We ran PBE0-D3(BJ) on r²SCAN+rVV10 geometries on one N2 molecule in amorphous SiO2 of low density (at one cell's bottleneck, centred 2.89 Å from the nearest atom of the undisturbed glass, closest contact N to O 2.94 Å) (remark: not checked against measurements; the glass is a bond-switching model; the top is approximate, as no saddle converged) and found that its gas permeation barrier, taken as the maximum insertion energy along the easiest path through the glass with respect to the free gas is -0.13 eV and its diffusion energy barrier ΔE_diff (top of the easiest pathway through the glass, with the lowest-energy site as zero) is 0.13 eV.
When one NH3 molecule in C96H54 model of a-C:H at 36 at% H (at the diffusion bottleneck of one model cell, within a ring of 27 carbon atoms, centred 1.45 Å from the nearest atom of the undistorted glass, with a closest contact of 1.68 Å between H and H) is calculated with r²SCAN on r²SCAN+rVV10 geometries (remark: not checked against measurements; the glass is a bond-switching model; for the intact gas, which may also react with the glass), the gas permeation barrier, taken as the maximum insertion energy along the easiest path through the glass with respect to the free gas is 1.81 eV and the diffusion energy barrier ΔE_diff (top of the easiest pathway through the glass, with the lowest-energy site as zero) is 1.61 eV.
We ran rev-vdW-DF2 on r²SCAN+rVV10 geometries on one He atom in Si27C18O45H54 model of porous organosilicate glass (SiCOH) with two methyls for every three silicon atoms (one amorphous cell, at the diffusion path's bottleneck, nearest atom 2.62 Å from its center in the gas-free matrix, minimum penetrant–matrix distance He–H 2.72 Å) (remark: not checked against measurements; the glass is a bond-switching model) and found that its gas permeation barrier, taken as the maximum insertion energy along the easiest path through the glass with respect to the free gas is -0.03 eV and its diffusion energy barrier ΔE_diff (top of the easiest pathway through the glass, with the lowest-energy site as zero) is 0.01 eV.